Calculated properties

1. Pd8B (Fm-3m): DFT-r2SCAN formation energy -0.1 eV/atom
2. K4SeBr2 (I4_1/amd): r2SCAN+rVV10 formation energy -1.6 eV/atom
3. Sb4Te3Se3 (Cm): HSE06+D3 formation energy -0.2 eV/atom
4. IrLa2 (I4/m): DFT-r2SCAN formation energy -0.6 eV/atom
5. Ga3Ta5N (P6_3/mcm): DFT-r2SCAN formation energy -0.6 eV/atom
6. CuHf3O (Cmcm): r2SCAN+rVV10 formation energy -1.2 eV/atom
7. Sn4GaPb11Te16 (Cm): HSEsol formation energy -0.4 eV/atom
8. Ga2Pd5 (Pnma): DFT-r2SCAN formation energy -0.6 eV/atom
9. BiIn5 (P-1), treated as non-magnetic: DFT-r2SCAN formation energy 0.0 eV/atom
10. ReSc6O12 (R-3): DFT-r2SCAN formation energy -3.4 eV/atom
11. Mo2Nb (Fmmm): DFT-r2SCAN formation energy -0.1 eV/atom
12. TiFeLaCaO6 (Pc): DFT-r2SCAN formation energy -3.1 eV/atom